| Compound | Theory | Remark | Activation barrier from the adsorbed reactant [eV] |
|---|---|---|---|
| *CHCHCHCHC → *CCHCHCHC + *H over Ir(211) | RPBE//rev-vdW-DF2 | - | 0.38 |
| reaction Ti(CH3CH(CH3)O)4(NH2)* → Ti(CH3CH(CH3)OH)(CH3CH(CH3)O)3(NH)* on N/Ti-terminated TiN(100) | r2SCAN+rVV10//rev-vdW-DF2 | the same calculation in rev-vdW-DF2 missed its lab check | 1.66 |
| the reaction CH2C(C)CH2* → CH2C(C)CH* + H* on Ru(0001) | rev-vdW-DF2 | this method missed its lab check | 0.64 |
| surface dissociation of adsorbed P2 to 2 adsorbed P atoms on the silicon-terminated (111) facet of CoSi2 | r2SCAN+rVV10//rev-vdW-DF2 | the same calculation in rev-vdW-DF2 missed its lab check; the saddle has no imaginary mode on a rigid slab | 0.52 |